Task: estimate the LDA on r2SCAN+rVV10 geometries result for a free-standing (111) film of 5 cation layers cut from polar orthorhombic (Pca21) ZrO2 (polar axis c, with 4 H2O taken up on each face and 1 × (H⁺ taken off on the positive face and H⁺ added on the negative face) per 46 Å² cell) (remark: not checked against measurements; some molecules are loosely bound and turn easily; sensitive to the arrangement of H).
Answer: vacuum level at the polarization's positive face minus that at its negative face 0.82 eV

Q: What does r2SCAN on r2SCAN+rVV10 geometries give for an unsupported 5-cation-layer (111) slab cleaved from ferroelectric o-Hf$_{0.5}$Zr$_{0.5}$O$_{2}$ (Pca21) (spontaneous polarization along c, Hf/Zr/Hf/Zr plane sequence, top and bottom surfaces each with 3 H$_{2}$O added per 45 Å²) (remark: not checked against measurements; sensitive to the arrangement of H)?
A: The vacuum level at the polarization's positive face minus that at its negative face is -1.80 eV.

Task: estimate the PBEsol on r2SCAN+rVV10 geometries result for an unsupported 6-cation-layer (001) slab cleaved from ferroelectric o-HfO$_{2}$ (Pca21) (polar axis c, in-plane lattice relaxed, with areas as cut, with 1 × (OH⁻ added on the positive face and H⁺ added on the negative face) per 26 Å² cell) (remark: not checked against measurements; sensitive to the arrangement of H).
Answer: vacuum level at the polarization's positive face minus that at its negative face 0.13 eV

Task: estimate the LDA on r2SCAN+rVV10 geometries result for a free-standing (0001) film of 2 cation layers cut from wurtzite (P63mc) AlN (2×2 cell, with 3 × (F⁻ added on the positive face and H⁺ added on the negative face) per 33 Å² cell) (remark: not checked against measurements; sensitive to the arrangement of H).
Answer: vacuum level at the polarization's positive face minus that at its negative face 4.40 eV